Simulation summary

Li5V(PO4)2F2 [P21/c] by r²SCAN+U -> gap slope with pressure -0.4 meV/GPa, theoretical gap slope with log volume 0.04 eV, theoretical least direct gap slope with log volume 0.03 eV, log moment slope with log volume 0.05, hydrostatic bulk modulus 83.9 GPa